[DD-RSH-CAM] Sc₂In₄O₉ in P3̄c1, trigonal, tin atom occupying an indium lattice site (Sn_In), crystallographic site 4d, x/a = 1/3, y/b = 2/3, z/c = 0.31: (+1/0) thermodynamic transition level above the valence band edge = 5.03 eV, (+1/0) thermodynamic transition level below the conduction band edge = 0.02 eV
[r²SCAN] LiMg2Ga in Fm-3m, dilute Sn solute (remark: it replaces Ga): E_sol at the solubility limit = 0.72 eV, volume change ΔV = 12.4 Å³ per solute atom